Simulation summary

1. rhombohedral Lu<sub>2</sub>Co<sub>3</sub>Al (#166): DFT-r2SCAN (remark: the magnetic order is undecided) magnetization M 0.64 μB per atom
2. orthorhombic aluminum tetraoxycarbide (Al<sub>4</sub>CO<sub>4</sub>) (#36): DFT-r2SCAN magnetization M 0.00 μB per atom
3. monoclinic CuCdAlTe<sub>3</sub> (#8): DFT-r2SCAN magnetization M 0.00 μB per atom
4. orthorhombic Cu<sub>2</sub>MoO<sub>4</sub> (#70): r2SCAN+U+rVV10 magnetization M 0.00 μB per atom